Simulation summary

C interstitial near the SiO2/4H-SiC(11-20) interface, 0.7 Å into the amorphous SiO2 from interface 2, bonded to 1 C + 1 O at charge +2, bonded to 1 O + 2 Si at charge -2 / HSE06 (remark: one site in one model; one charge is only metastable; includes a wider rearrangement of the stack; the defect moves or rebonds away from this site; its depth differs with its charge; this method missed its lab check; includes rebonding) / vertical charge transition level (charge -2 to -1) above the valence-band maximum of 4H-SiC 2.16 eV / E_rel (q: -2 → -1, after the vertical transition) 2.52 eV / configuration-coordinate difference ΔQ between the -1 and -2 charge states 8.5 amu^½ Å